Q: What does r2SCAN+U give for orthorhombic Mn$_{2}$BO$_{4}$ [Pnma]?
A: The average volume per atom is 9.9 Å^3/atom.

Q: What does r²SCAN give for monoclinic Sc$_{2}$SnO$_{5}$ [P2$_{1}$/c]?
A: The average volume per atom is 11.3 Å^3/atom.